Q: What does HISS give for an interfacial Ge dangling bond (Si₂Ge back-bonds) at SiO2 on unstrained Si0.5Ge0.5(001) (0.5 Å into the Si0.5Ge0.5 from interface 2, total charge +1, reaction: Ge-H + H on an anion → bare Ge + H2) (remark: one path at one site in one model; the same calculation in HSE06 missed its lab check)?
A: The E(initial) − E(neutral DB) − E(H2, gas) − E(hole at Si0.5Ge0.5 VBM) is -0.08 eV, the transition state energy (ETS) with respect to the isolated neutral DB, gaseous H2 and a hole at the Si0.5Ge0.5 valence band edge is 0.68 eV and the final-state energy relative to the isolated neutral dangling bond, gas-phase H2 and a hole at the Si0.5Ge0.5 VBM is 0.28 eV.